two-atom system of uncharged Ga and Sn in free space, lowest state found, E(AB) − E(A) − E(B) by scalar-relativistic ωB97M-V (remark: not checked against measurements) → interaction potential at an internuclear distance of 0.7 Å 730.7 eV, interaction potential at an internuclear distance of 0.8 Å 451.2 eV, interaction potential at an internuclear distance of 0.9 Å 280.4 eV, interaction potential at an internuclear distance of 1 Å 172.9 eV, interaction potential at an internuclear distance of 1.1 Å 107.6 eV, interaction potential at an internuclear distance of 1.2 Å 67.98 eV
two-atom system of uncharged O and Ge in free space, lowest state found, E(AB) − E(A) − E(B) by scalar-relativistic r2SCAN (remark: not checked against measurements) → interaction potential at an internuclear distance of 0.15 Å 8665.6 eV, interaction potential at an internuclear distance of 0.2 Å 4935.2 eV, interaction potential at an internuclear distance of 0.25 Å 3122.8 eV, interaction potential at an internuclear distance of 0.3 Å 2112.8 eV, interaction potential at an internuclear distance of 0.35 Å 1431.1 eV, interaction potential at an internuclear distance of 0.4 Å 988.3 eV
two-atom system of uncharged In and Hg in free space, lowest state found, E(AB) − E(A) − E(B) by scalar-relativistic r2SCAN (remark: not checked against measurements) → interaction potential at an internuclear distance of 2.6 Å -0.150 eV, interaction potential at an internuclear distance of 2.8 Å -0.301 eV
an isolated pair of neutral Si and Se atoms, lowest electronic state found, relative to the separate atoms by scalar-relativistic CCSD(T) (remark: not checked against measurements) → interaction potential at an internuclear distance of 0.5 Å 969.3 eV, interaction potential at an internuclear distance of 0.6 Å 551.0 eV, interaction potential at an internuclear distance of 0.7 Å 316.7 eV, interaction potential at an internuclear distance of 0.8 Å 192.7 eV, interaction potential at an internuclear distance of 0.9 Å 123.4 eV, interaction potential at an internuclear distance of 1 Å 81.38 eV
two-atom system of uncharged Ag and Pb in free space, lowest state found, E(AB) − E(A) − E(B) by scalar-relativistic Hartree-Fock (remark: not checked against measurements) → interaction potential at an internuclear distance of 0.4 Å 8506.1 eV, interaction potential at an internuclear distance of 0.45 Å 5950.1 eV, interaction potential at an internuclear distance of 0.5 Å 4307.1 eV, interaction potential at an internuclear distance of 0.6 Å 2421.7 eV, interaction potential at an internuclear distance of 0.7 Å 1407.9 eV, interaction potential at an internuclear distance of 0.8 Å 839.7 eV
an isolated pair of neutral Xe and Ta atoms, lowest electronic state found, relative to the separate atoms by scalar-relativistic PBE0 (remark: not checked against measurements) → interaction potential at an internuclear distance of 0.4 Å 8450.7 eV, interaction potential at an internuclear distance of 0.45 Å 5837.9 eV, interaction potential at an internuclear distance of 0.5 Å 4169.3 eV, interaction potential at an internuclear distance of 0.6 Å 2285.7 eV, interaction potential at an internuclear distance of 0.7 Å 1311.0 eV, interaction potential at an internuclear distance of 0.8 Å 779.8 eV
two-atom system of uncharged O and Mg in free space, lowest state found, E(AB) − E(A) − E(B) by scalar-relativistic r2SCAN (remark: not checked against measurements) → interaction potential at an internuclear distance of 1.3 Å 2.502 eV, interaction potential at an internuclear distance of 1.4 Å -0.179 eV, interaction potential at an internuclear distance of 1.5 Å -1.690 eV
two-atom system of uncharged Zr and Te in free space, lowest state found, E(AB) − E(A) − E(B) by scalar-relativistic LDA (remark: not checked against measurements) → interaction potential at an internuclear distance of 2.4 Å -5.390 eV
two-atom system of uncharged Sn and Lu in free space, lowest state found, E(AB) − E(A) − E(B) by scalar-relativistic PBE0 (remark: not checked against measurements) → interaction potential at an internuclear distance of 0.9 Å 421.2 eV, interaction potential at an internuclear distance of 1 Å 266.4 eV, interaction potential at an internuclear distance of 1.1 Å 173.8 eV, interaction potential at an internuclear distance of 1.2 Å 115.2 eV, interaction potential at an internuclear distance of 1.3 Å 76.81 eV, interaction potential at an internuclear distance of 1.4 Å 51.16 eV
two-atom system of uncharged Be and Hg in free space, lowest state found, E(AB) − E(A) − E(B) by scalar-relativistic LDA (remark: not checked against measurements) → interaction potential at an internuclear distance of 1 Å 46.32 eV, interaction potential at an internuclear distance of 1.1 Å 30.23 eV, interaction potential at an internuclear distance of 1.2 Å 20.04 eV, interaction potential at an internuclear distance of 1.3 Å 13.37 eV, interaction potential at an internuclear distance of 1.4 Å 8.894 eV, interaction potential at an internuclear distance of 1.5 Å 5.853 eV
two-atom system of uncharged K and Mn in free space, lowest state found, E(AB) − E(A) − E(B) by scalar-relativistic MP2 (remark: not checked against measurements; less sure, as one determinant describes the pair poorly) → interaction potential at an internuclear distance of 2 Å 3.779 eV, interaction potential at an internuclear distance of 2.2 Å 2.725 eV
two-atom system of uncharged He and Ba in free space, lowest state found, E(AB) − E(A) − E(B) by scalar-relativistic CCSD(T) (remark: not checked against measurements) → interaction potential at an internuclear distance of 0.1 Å 7462.0 eV, interaction potential at an internuclear distance of 0.125 Å 5175.1 eV, interaction potential at an internuclear distance of 0.15 Å 3796.7 eV, interaction potential at an internuclear distance of 0.2 Å 2263.2 eV, interaction potential at an internuclear distance of 0.25 Å 1444.3 eV, interaction potential at an internuclear distance of 0.3 Å 964.9 eV
two-atom system of uncharged F and Os in free space, lowest state found, E(AB) − E(A) − E(B) by scalar-relativistic Hartree-Fock (remark: not checked against measurements) → interaction potential at an internuclear distance of 0.5 Å 1003.3 eV, interaction potential at an internuclear distance of 0.6 Å 541.8 eV, interaction potential at an internuclear distance of 0.7 Å 299.6 eV
two-atom system of uncharged Ni and Re in free space, lowest state found, E(AB) − E(A) − E(B) by scalar-relativistic Hartree-Fock (remark: not checked against measurements; lacks spin-orbit coupling, which matters here) → interaction potential at an internuclear distance of 1.6 Å 13.31 eV, interaction potential at an internuclear distance of 1.8 Å 6.862 eV, interaction potential at an internuclear distance of 2 Å 3.788 eV
two-atom system of uncharged Na and As in free space, lowest state found, E(AB) − E(A) − E(B) by scalar-relativistic LDA (remark: not checked against measurements) → interaction potential at an internuclear distance of 0.5 Å 728.6 eV, interaction potential at an internuclear distance of 0.6 Å 427.9 eV, interaction potential at an internuclear distance of 0.7 Å 254.7 eV, interaction potential at an internuclear distance of 0.8 Å 150.7 eV, interaction potential at an internuclear distance of 0.9 Å 90.88 eV, interaction potential at an internuclear distance of 1 Å 56.61 eV
two-atom system of uncharged Y and Sb in free space, lowest state found, E(AB) − E(A) − E(B) by scalar-relativistic CCSD(T) (remark: not checked against measurements; less sure, as one determinant describes the pair poorly) → interaction potential at an internuclear distance of 1.6 Å 24.73 eV
two-atom system of uncharged Al and Pt in free space, lowest state found, E(AB) − E(A) − E(B) by scalar-relativistic LDA (remark: not checked against measurements; lacks spin-orbit coupling, which matters here) → interaction potential at an internuclear distance of 0.9 Å 181.1 eV, interaction potential at an internuclear distance of 1 Å 113.5 eV, interaction potential at an internuclear distance of 1.1 Å 69.61 eV, interaction potential at an internuclear distance of 1.2 Å 42.12 eV, interaction potential at an internuclear distance of 1.3 Å 24.72 eV, interaction potential at an internuclear distance of 1.4 Å 13.54 eV
an isolated pair of neutral F and Co atoms, lowest electronic state found, relative to the separate atoms by scalar-relativistic r2SCAN (remark: not checked against measurements; r2SCAN's free Co atom has a configuration that isn't the lowest in CCSD(T)) → interaction potential at an internuclear distance of 1.3 Å 0.687 eV, interaction potential at an internuclear distance of 1.4 Å -2.023 eV, interaction potential at an internuclear distance of 1.5 Å -3.586 eV
two-atom system of uncharged Sr and Nb in free space, lowest state found, E(AB) − E(A) − E(B) by scalar-relativistic ωB97M-V (remark: not checked against measurements) → interaction potential at an internuclear distance of 0.3 Å 9646.1 eV, interaction potential at an internuclear distance of 0.35 Å 6453.1 eV, interaction potential at an internuclear distance of 0.4 Å 4548.9 eV, interaction potential at an internuclear distance of 0.45 Å 3292.6 eV, interaction potential at an internuclear distance of 0.5 Å 2349.9 eV, interaction potential at an internuclear distance of 0.6 Å 1286.4 eV
an isolated pair of neutral He and Ru atoms, lowest electronic state found, relative to the separate atoms by scalar-relativistic PBE0 (remark: not checked against measurements) → interaction potential at an internuclear distance of 0.7 Å 67.42 eV, interaction potential at an internuclear distance of 0.8 Å 40.77 eV, interaction potential at an internuclear distance of 0.9 Å 25.01 eV, interaction potential at an internuclear distance of 1 Å 15.31 eV, interaction potential at an internuclear distance of 1.1 Å 9.334 eV, interaction potential at an internuclear distance of 1.2 Å 5.696 eV
two-atom system of uncharged K and Ir in free space, lowest state found, E(AB) − E(A) − E(B) by scalar-relativistic CCSD(T) (remark: not checked against measurements; lacks spin-orbit coupling, which matters here) → interaction potential at an internuclear distance of 1 Å 140.1 eV, interaction potential at an internuclear distance of 1.1 Å 87.83 eV, interaction potential at an internuclear distance of 1.2 Å 55.49 eV, interaction potential at an internuclear distance of 1.3 Å 34.84 eV, interaction potential at an internuclear distance of 1.4 Å 21.52 eV, interaction potential at an internuclear distance of 1.5 Å 12.97 eV
two-atom system of uncharged La and W in free space, lowest state found, E(AB) − E(A) − E(B) by scalar-relativistic MP2 (remark: not checked against measurements) → interaction potential at an internuclear distance of 0.4 Å 8758.2 eV, interaction potential at an internuclear distance of 0.7 Å 1364.2 eV, interaction potential at an internuclear distance of 0.8 Å 805.0 eV
two-atom system of uncharged H and Se in free space, lowest state found, E(AB) − E(A) − E(B) by scalar-relativistic r2SCAN (remark: not checked against measurements) → interaction potential at an internuclear distance of 0.25 Å 439.2 eV, interaction potential at an internuclear distance of 0.3 Å 288.0 eV, interaction potential at an internuclear distance of 0.35 Å 199.3 eV, interaction potential at an internuclear distance of 0.4 Å 143.9 eV, interaction potential at an internuclear distance of 0.45 Å 107.0 eV, interaction potential at an internuclear distance of 0.5 Å 81.00 eV
two-atom system of uncharged B and Re in free space, lowest state found, E(AB) − E(A) − E(B) by scalar-relativistic ωB97M-V (remark: not checked against measurements; lacks spin-orbit coupling, which matters here) → interaction potential at an internuclear distance of 0.7 Å 189.5 eV, interaction potential at an internuclear distance of 0.8 Å 111.5 eV, interaction potential at an internuclear distance of 0.9 Å 66.63 eV, interaction potential at an internuclear distance of 1 Å 39.74 eV, interaction potential at an internuclear distance of 1.1 Å 22.76 eV, interaction potential at an internuclear distance of 1.2 Å 12.15 eV
an isolated pair of neutral K and Rh atoms, lowest electronic state found, relative to the separate atoms by scalar-relativistic CCSD(T) (remark: not checked against measurements) → interaction potential at an internuclear distance of 0.35 Å 4111.3 eV, interaction potential at an internuclear distance of 0.4 Å 2856.8 eV, interaction potential at an internuclear distance of 0.45 Å 2053.8 eV, interaction potential at an internuclear distance of 0.5 Å 1516.2 eV, interaction potential at an internuclear distance of 0.6 Å 876.7 eV, interaction potential at an internuclear distance of 0.7 Å 523.4 eV
an isolated pair of neutral Li and Pd atoms, lowest electronic state found, relative to the separate atoms by scalar-relativistic PBE0 (remark: not checked against measurements) → interaction potential at an internuclear distance of 0.8 Å 62.16 eV, interaction potential at an internuclear distance of 0.9 Å 37.83 eV, interaction potential at an internuclear distance of 1 Å 22.94 eV, interaction potential at an internuclear distance of 1.1 Å 13.88 eV, interaction potential at an internuclear distance of 1.2 Å 8.340 eV, interaction potential at an internuclear distance of 1.3 Å 4.902 eV
an isolated pair of neutral Fe and Pt atoms, lowest electronic state found, relative to the separate atoms by scalar-relativistic LDA (remark: not checked against measurements; lacks spin-orbit coupling, which matters here) → interaction potential at an internuclear distance of 1.6 Å 2.270 eV, interaction potential at an internuclear distance of 1.8 Å -3.083 eV, interaction potential at an internuclear distance of 2 Å -4.801 eV
two-atom system of uncharged Sc and Y in free space, lowest state found, E(AB) − E(A) − E(B) by scalar-relativistic r2SCAN (remark: not checked against measurements) → interaction potential at an internuclear distance of 0.25 Å 8716.7 eV, interaction potential at an internuclear distance of 0.3 Å 5745.5 eV, interaction potential at an internuclear distance of 0.35 Å 3992.0 eV, interaction potential at an internuclear distance of 0.4 Å 2746.0 eV, interaction potential at an internuclear distance of 0.45 Å 1950.4 eV, interaction potential at an internuclear distance of 0.5 Å 1433.0 eV
two-atom system of uncharged Cl and Hf in free space, lowest state found, E(AB) − E(A) − E(B) by scalar-relativistic LDA (remark: not checked against measurements; lacks spin-orbit coupling, which matters here) → interaction potential at an internuclear distance of 1.6 Å 4.229 eV, interaction potential at an internuclear distance of 1.8 Å -2.442 eV, interaction potential at an internuclear distance of 2 Å -5.097 eV
two-atom system of uncharged Mo and Pd in free space, lowest state found, E(AB) − E(A) − E(B) by scalar-relativistic r2SCAN (remark: not checked against measurements) → interaction potential at an internuclear distance of 0.7 Å 938.0 eV, interaction potential at an internuclear distance of 0.8 Å 546.6 eV, interaction potential at an internuclear distance of 0.9 Å 321.4 eV, interaction potential at an internuclear distance of 1 Å 193.5 eV, interaction potential at an internuclear distance of 1.1 Å 118.9 eV, interaction potential at an internuclear distance of 1.2 Å 73.52 eV
two-atom system of uncharged In and La in free space, lowest state found, E(AB) − E(A) − E(B) by scalar-relativistic ωB97M-V (remark: not checked against measurements) → interaction potential at an internuclear distance of 2.4 Å 0.355 eV, interaction potential at an internuclear distance of 2.6 Å -0.518 eV, interaction potential at an internuclear distance of 2.8 Å -1.005 eV
two-atom system of uncharged B and Ba in free space, lowest state found, E(AB) − E(A) − E(B) by scalar-relativistic MP2 (remark: not checked against measurements; less sure, as one determinant describes the pair poorly) → interaction potential at an internuclear distance of 2.2 Å -0.585 eV